DFT results

With r²SCAN-D4/SMD//B3LYP-D4 with no outer waters, we obtain for the aqueous conversion of [Ti(H3SiO4)(OH)3(H2O)2] (distorted octahedral, singlet, ligand bound by 1 O, protonated at O ×3) to [Ti(H3SiO4)(OH)3] (tetrahedral, singlet, ligand bound by 1 O, protonated at O ×3) (balanced by liquid water; ligand, in any protonation state: silicate) (remark: not checked against measurements) a standard Gibbs energy change at 25 °C of 2.1 kJ/mol. Calculations on the aqueous conversion of [In(C6H4O2)(OH)(H2O)3] (octahedral, singlet, ligand bound by 2 phenolic O) to [In(C6H4O2)(OH)(H2O)4] (pentagonal bipyramidal, singlet, ligand bound by 2 phenolic O) (balanced by liquid water; ligand, in any protonation state: catecholate) with LC-ωPBE-D3(BJ)/SMD//B3LYP-D4 with no outer waters (remark: not checked against measurements) yield a standard Gibbs energy change at 25 °C of 28.8 kJ/mol. With LC-ωPBE-D3(BJ)/SMD//B3LYP-D4 with no outer waters, we obtain for the aqueous conversion of [Co(C3H2O4)(H2O)4]⁺ (octahedral, singlet, ligand bound by 2 carboxyl O) to [Co(C3H3O4)(OH)(H2O)4]⁺ (octahedral, quintet, ligand bound by 1 carboxyl O, protonated at carboxyl O) (balanced by liquid water; ligand, in any protonation state: malonate) (remark: not checked against measurements) a standard Gibbs energy change at 25 °C of 50.9 kJ/mol. Calculations on the aqueous conversion of [RuF2(OH)3(H2O)]⁻ (octahedral, triplet) to [RuF2(OH)3]⁻ (trigonal bipyramidal, singlet) (balanced by liquid water) with r²SCAN-D4/SMD//B3LYP-D4 with no outer waters (remark: not checked against measurements) yield a standard Gibbs energy change at 25 °C of 35.5 kJ/mol. Calculations on the aqueous conversion of [Zr(NO2)(OH)3(H2O)2] (distorted octahedral, singlet, ligand bound by 1 O) to [Zr(NO2)(OH)3(H2O)] (octahedral, singlet, ligand bound by 2 O) (balanced by liquid water; ligand, in any protonation state: nitrite) with LC-ωPBE-D3(BJ)/SMD//B3LYP-D4 with no outer waters (remark: not checked against measurements) yield a standard Gibbs energy change at 25 °C of -3.7 kJ/mol. Calculations on the aqueous conversion of [PbCl4(H2O)]²⁻ (roughly square pyramidal, singlet) to [PbCl4]²⁻ (seesaw, singlet) (balanced by liquid water) with PBE0-D3(BJ)/SMD//B3LYP-D4 with no outer waters (remark: not checked against measurements) yield a standard Gibbs energy change at 25 °C of -25.9 kJ/mol. Calculations on the aqueous conversion of [Co(C4H4O5)(H2O)3] (octahedral, quartet, ligand bound by 1 alcohol OH and 2 carboxyl O, protonated at coordinated alcohol O) to [Co(C4H4O5)(H2O)5] (octahedral, quartet, ligand bound by 1 carboxyl O, protonated at alcohol O) (balanced by liquid water; ligand, in any protonation state: L-malate) with ωB97M-V/SMD//B3LYP-D4 with no outer waters (remark: not checked against measurements) yield a standard Gibbs energy change at 25 °C of 12.6 kJ/mol. With ωB97M-V/SMD//B3LYP-D4 with no outer waters, we obtain for the aqueous conversion of [Ni(C4H3O6)(H2O)3]⁻ (octahedral, triplet, ligand bound by 1 alcohol O and 2 carboxyl O, protonated at alcohol O) to [Ni(C4H4O6)(OH)(H2O)2]⁻ (octahedral, triplet, ligand bound by 1 alcohol OH and 2 carboxyl O, protonated at alcohol O and coordinated alcohol O) (balanced by liquid water; ligand, in any protonation state: L-tartrate) (remark: not checked against measurements) a standard Gibbs energy change at 25 °C of 7.6 kJ/mol. Calculations on the aqueous conversion of [Co(H2PO2)(H2O)5]⁺ (octahedral, quartet, ligand bound by 1 O) to [Co(H2PO2)(H2O)4]⁺ (trigonal bipyramidal, quartet, ligand bound by 1 O) (balanced by liquid water; ligand, in any protonation state: hypophosphite) with ωB97M-V/SMD//B3LYP-D4 with no outer waters (remark: not checked against measurements) yield a standard Gibbs energy change at 25 °C of 21.8 kJ/mol. With r²SCAN-D4/SMD//B3LYP-D4 with no outer waters, we obtain for the aqueous conversion of [Zn(C7H5O2)(H2O)5]⁺ (octahedral, singlet, ligand bound by 1 carboxyl O) to [Zn(C7H5O2)(H2O)3]⁺ (trigonal bipyramidal, singlet, ligand bound by 2 carboxyl O) (balanced by liquid water; ligand, in any protonation state: benzoate) (remark: not checked against measurements) a standard Gibbs energy change at 25 °C of 12.5 kJ/mol. Calculations on the aqueous conversion of [Zr(C2H4NO2)2(OH)2(H2O)] (capped octahedral, singlet, ligand bound by 2 amine N and 2 carboxyl O) to [Zr(C2H4NO2)(C2H5NO2)(OH)3] (octahedral, singlet, ligand bound by 1 amine N and 2 carboxyl O, protonated at amine N) (balanced by liquid water; ligand, in any protonation state: glycinate) with LC-ωPBE-D3(BJ)/SMD//B3LYP-D4 with no outer waters (remark: not checked against measurements) yield a standard Gibbs energy change at 25 °C of 0.2 kJ/mol. Calculations on the aqueous conversion of [Sb(C2H6O7P2)(OH)(H2O)] (seesaw, singlet, ligand bound by 2 phosphoryl O, protonated at alcohol O and phosphoryl O ×2) to [Sb(C2H6O7P2)(OH)(H2O)2] (square pyramidal, singlet, ligand bound by 2 phosphoryl O, protonated at alcohol O and phosphoryl O ×2) (balanced by liquid water; ligand, in any protonation state: 1-hydroxyethane-1,1-diphosphonate) with r²SCAN-D4/SMD//B3LYP-D4 with no outer waters (remark: not checked against measurements) yield a standard Gibbs energy change at 25 °C of 2.8 kJ/mol. Calculations on the aqueous conversion of [Zn(C6H4N3)(H2O)5]⁺ (octahedral, singlet, ligand bound by 1 ring N) to [Zn(C6H5N3)(OH)(H2O)3]⁺ (trigonal bipyramidal, singlet, ligand bound by 1 ring N, protonated at ring N) (balanced by liquid water; ligand, in any protonation state: benzotriazole) with ωB97M-V/SMD//B3LYP-D4 with no outer waters (remark: not checked against measurements) yield a standard Gibbs energy change at 25 °C of 13.2 kJ/mol. Calculations on the aqueous conversion of [VOF4(H2O)]⁻ (distorted octahedral, singlet) to [VOF4]⁻ (square pyramidal, singlet) (balanced by liquid water) with PBE0-D3(BJ)/SMD//B3LYP-D4 with no outer waters (remark: not checked against measurements) yield a standard Gibbs energy change at 25 °C of -11.9 kJ/mol. With PBE0-D3(BJ)/SMD//B3LYP-D4 with no outer waters, we obtain for the aqueous conversion of [Ni(NO3)3(H2O)3]⁻ (octahedral, triplet, ligand bound by 3 O) to [Ni(NO3)3(H2O)2]⁻ (octahedral, triplet, ligand bound by 4 O) (balanced by liquid water; ligand, in any protonation state: nitrate) (remark: not checked against measurements) a standard Gibbs energy change at 25 °C of 2.4 kJ/mol. Calculations on the aqueous conversion of [In(HCO3)(OH)(H2O)4]⁺ (octahedral, singlet, ligand bound by 1 O, protonated at O) to [In(HCO3)(OH)(H2O)5]⁺ (capped trigonal prismatic, singlet, ligand bound by 1 O, protonated at O) (balanced by liquid water; ligand, in any protonation state: carbonate) with ωB97M-V/SMD//B3LYP-D4 with 12 explicit outer waters and a learned potential's vibrations (remark: not checked against measurements; unsure by about 10 kJ/mol) yield a standard Gibbs energy change at 25 °C of 23.0 kJ/mol. Calculations on the aqueous conversion of [SnF3]⁻ (trigonal pyramidal, singlet) to [SnF3(H2O)]⁻ (seesaw, singlet) (balanced by liquid water) with ωB97M-V/SMD//B3LYP-D4 with 12 explicit outer waters and a learned potential's vibrations (remark: not checked against measurements; unsure by about 10 kJ/mol) yield a standard Gibbs energy change at 25 °C of 16.0 kJ/mol. With LC-ωPBE-D3(BJ)/SMD//B3LYP-D4 with no outer waters, we obtain for the aqueous conversion of [ReO2(O2)(OH)(H2O)] (roughly octahedral, singlet, ligand bound by 2 O) to [ReO3(HO2)(H2O)] (trigonal bipyramidal, singlet, ligand bound by 1 O, protonated at O) (balanced by liquid water; ligand, in any protonation state: peroxide) (remark: not checked against measurements) a standard Gibbs energy change at 25 °C of 9.3 kJ/mol. With PBE0-D3(BJ)/SMD//B3LYP-D4 with no outer waters, we obtain for the aqueous conversion of [TaF4(OH)2]⁻ (octahedral, singlet) to [TaOF4(H2O)]⁻ (octahedral, singlet) (balanced by liquid water) (remark: not checked against measurements) a standard Gibbs energy change at 25 °C of 9.6 kJ/mol. Calculations on the aqueous conversion of [Ti(C5H8NO2)(OH)3(H2O)] (distorted octahedral, singlet, ligand bound by 1 amine N and 1 carboxyl O) to [Ti(C5H8NO2)(OH)3] (trigonal bipyramidal, singlet, ligand bound by 1 amine N and 1 carboxyl O) (balanced by liquid water; ligand, in any protonation state: L-prolinate) with r²SCAN-D4/SMD//B3LYP-D4 with no outer waters (remark: not checked against measurements) yield a standard Gibbs energy change at 25 °C of 11.0 kJ/mol. Calculations on the aqueous conversion of [MoF2(OH)3(H2O)]⁻ (distorted octahedral, triplet) to [MoOF2(OH)(H2O)]⁻ (trigonal bipyramidal, singlet) (balanced by liquid water) with LC-ωPBE-D3(BJ)/SMD//B3LYP-D4 with no outer waters (remark: not checked against measurements) yield a standard Gibbs energy change at 25 °C of 49.8 kJ/mol. Calculations on the aqueous conversion of [RuO2F(OH)(H2O)] (trigonal bipyramidal, triplet) to [RuO2F(OH)(H2O)] (trigonal bipyramidal, singlet) with LC-ωPBE-D3(BJ)/SMD//B3LYP-D4 with no outer waters (remark: not checked against measurements) yield a standard Gibbs energy change at 25 °C of 16.6 kJ/mol. With LC-ωPBE-D3(BJ)/SMD//B3LYP-D4 with no outer waters, we obtain for the aqueous conversion of [Ca(H2PO4)(H2O)7]⁺ (dodecahedral, singlet, ligand bound by 1 phosphoryl O, protonated at phosphoryl O ×2) to [Ca(H2PO4)(H2O)6]⁺ (capped trigonal prismatic, singlet, ligand bound by 1 phosphoryl O, protonated at phosphoryl O ×2) (balanced by liquid water; ligand, in any protonation state: phosphate) (remark: not checked against measurements) a standard Gibbs energy change at 25 °C of -10.6 kJ/mol. With ωB97M-V/SMD//B3LYP-D4 with no outer waters, we obtain for the aqueous conversion of [Ni(C2HO4)(H2O)5]⁺ (octahedral, triplet, ligand bound by 1 carboxyl O, protonated at carboxyl O) to [Ni(C2HO4)(H2O)4]⁺ (octahedral, triplet, ligand bound by 2 carboxyl O, protonated at carboxyl O) (balanced by liquid water; ligand, in any protonation state: oxalate) (remark: not checked against measurements) a standard Gibbs energy change at 25 °C of -3.2 kJ/mol. Calculations on the aqueous conversion of [Co(NH2OH)(H2O)5]²⁺ (octahedral, quartet, ligand bound by 1 O on N, protonated at amine N) to [Co(NH2OH)(H2O)5]²⁺ (octahedral, quartet, ligand bound by 1 amine N, protonated at O on N) (ligand, in any protonation state: hydroxylamine) with ωB97M-V/SMD//B3LYP-D4 with 12 explicit outer waters and a learned potential's vibrations (remark: not checked against measurements; unsure by about 10 kJ/mol) yield a standard Gibbs energy change at 25 °C of 4.0 kJ/mol. Calculations on the aqueous conversion of [Cu(C3H6NO3)(H2O)4]⁺ (octahedral, doublet, ligand bound by 1 amine N and 1 carboxyl O, protonated at alcohol O) to [Cu(C3H6NO3)(H2O)2]⁺ (square pyramidal, doublet, ligand bound by 1 alcohol OH, 1 amine N and 1 carboxyl O, protonated at coordinated alcohol O) (balanced by liquid water; ligand, in any protonation state: L-serinate) with LC-ωPBE-D3(BJ)/SMD//B3LYP-D4 with no outer waters (remark: not checked against measurements) yield a standard Gibbs energy change at 25 °C of -4.6 kJ/mol. Calculations on the aqueous conversion of [Cu(C7H4O3)(H2O)4] (octahedral, doublet, ligand bound by 1 carboxyl O and 1 phenolic O) to [Cu(C7H4O3)(H2O)2] (square planar, doublet, ligand bound by 1 carboxyl O and 1 phenolic O) (balanced by liquid water; ligand, in any protonation state: salicylate) with LC-ωPBE-D3(BJ)/SMD//B3LYP-D4 with no outer waters (remark: not checked against measurements) yield a standard Gibbs energy change at 25 °C of -9.5 kJ/mol. With PBE0-D3(BJ)/SMD//B3LYP-D4 with no outer waters, we obtain for the aqueous conversion of [Bi(HO2)2(H2O)4]⁺ (roughly octahedral, singlet, ligand bound by 2 O, protonated at O ×2) to [Bi(HO2)2(H2O)3]⁺ (square pyramidal, singlet, ligand bound by 2 O, protonated at O ×2) (balanced by liquid water; ligand, in any protonation state: peroxide) (remark: not checked against measurements) a standard Gibbs energy change at 25 °C of -4.2 kJ/mol. With LC-ωPBE-D3(BJ)/SMD//B3LYP-D4 with no outer waters, we obtain for the aqueous conversion of [Co(C2H4NO2)(H2O)4]⁺ (octahedral, quartet, ligand bound by 1 amine N and 1 carboxyl O) to [Co(C2H4NO2)(H2O)5]⁺ (octahedral, quartet, ligand bound by 1 carboxyl O) (balanced by liquid water; ligand, in any protonation state: glycinate) (remark: not checked against measurements) a standard Gibbs energy change at 25 °C of 48.9 kJ/mol. With LC-ωPBE-D3(BJ)/SMD//B3LYP-D4 with no outer waters, we obtain for the aqueous conversion of [Hf(NO2)(OH)3(H2O)2] (distorted octahedral, singlet, ligand bound by 1 O) to [Hf(NO2)(OH)3(H2O)] (octahedral, singlet, ligand bound by 2 O) (balanced by liquid water; ligand, in any protonation state: nitrite) (remark: not checked against measurements) a standard Gibbs energy change at 25 °C of 2.5 kJ/mol. With PBE0-D3(BJ)/SMD//B3LYP-D4 with no outer waters, we obtain for the aqueous conversion of [WO2(H3SiO4)(OH)(H2O)2] (distorted octahedral, singlet, ligand bound by 1 O, protonated at O ×3) to [WO(H3SiO4)(OH)3(H2O)] (octahedral, singlet, ligand bound by 1 O, protonated at O ×3) (balanced by liquid water; ligand, in any protonation state: silicate) (remark: not checked against measurements) a standard Gibbs energy change at 25 °C of 12.8 kJ/mol. Calculations on the aqueous conversion of [ZnCl2(H2O)2] (tetrahedral, singlet) to [ZnCl2(H2O)3] (trigonal bipyramidal, singlet) (balanced by liquid water) with ωB97M-V/SMD//B3LYP-D4 with 12 explicit outer waters and a learned potential's vibrations (remark: not checked against measurements; unsure by about 10 kJ/mol) yield a standard Gibbs energy change at 25 °C of 18.0 kJ/mol.